Computed values

| formula | symmetry | method | remark | SnSi2Ge3–PbSi2Ge3 mixing energy (I-4m2 endmembers as reference) [meV atom⁻¹] |
|---|---|---|---|---|
| SnPbSi4Ge6 | C222 | DFT (PBE) | doubtful: it includes the strain energy of another functional's geometry | 1.473 |